Simulation summary

formula & symmetry & functional & formation energy [eV per atom] \\
\hline
Hf4AuInN2 & P-6m2 & r2SCAN meta-GGA & -1.2 \\
monoclinic Na$_{2}$Sc$_{2}$HfSe$_{6}$ & C2/m, monoclinic & r²SCAN+rVV10 & -1.8 \\
orthorhombic Nb$_{2}$Cu & Fmmm, orthorhombic & r2SCAN meta-GGA & 0.0 \\
orthorhombic PtCu$_{5}$Zn$_{6}$ & Immm, orthorhombic & r2SCAN meta-GGA & -0.2 \\
monoclinic La(SO$_{4}$)(OH) & P2$_{1}$/c, monoclinic & r2SCAN meta-GGA & -2.3 \\
monoclinic CsGaBr$_{3}$ & P2$_{1}$/c, monoclinic & r²SCAN+rVV10 & -1.4 \\
tetragonal La$_{4}$SnP$_{2}$ & I$\bar{4}$2d, tetragonal & r²SCAN+rVV10 & -1.3 \\
monoclinic Rb$_{3}$NaCe$_{2}$Se$_{6}$ & C2/m, monoclinic & r²SCAN+rVV10 & -1.7 \\
rhombohedral K$_{2}$ZnGeF$_{6}$ & R$\bar{3}$, rhombohedral & r2SCAN meta-GGA & -2.6 \\
Zr3In & I4/mmm & r2SCAN meta-GGA & -0.3 \\
orthorhombic Ca$_{3}$PdGa$_{2}$ & Pnma, orthorhombic & r2SCAN meta-GGA & -0.6 \\
FePt12Sn3 & P4/mmm & r2SCAN meta-GGA & -0.4 \\